First-principles data

hybrid DFT (HSE06) predicts that ordered Sc0.75Ga0.25N (Cmmm) has a calculated bandgap energy of 1.59 eV. M05-2X gives BaGeSr (F-43m) a calculated bandgap energy of 2.19 eV.